Calculated properties

With GW (G₀W₀@r2SCAN), we obtain for Ba2Be4Al2O9 (P-62c) a computed band gap of 6.6 eV.
Calculations on Cu/Ir(111), 250 °C, 100 Pa with VASP (RPBE) yield a minimum energy change for swapping with a second-layer atom of 0.69 eV, an O + H reaction barrier of 1.05 eV and a log₁₀ of the cleaning time t_clean in s of -0.64.
With our DFT code (LDA), we obtain for the HfN-gated HfO2/SiO2 stack (t_HfO2 = 1.8 nm, t_SiO2 = 0.7 nm, Al ×1 and Sc ×1 in cap plane, VO ×3 in O plane, vacancy ×4 in contact plane) a Vth of 0.421 V, a log10 of the gate leakage current density of -4.49 A/cm², a gate effective work function of 4.63 eV and a W_sep of 7.99 J/m2.
With VASP (PBEsol), we obtain for silicon containing 3×10¹³ gallium atoms/cm³ and strained by +0.32% (remark: the next with an even envelope) a level spacing ΔE (ground to next level) of 21.4 meV.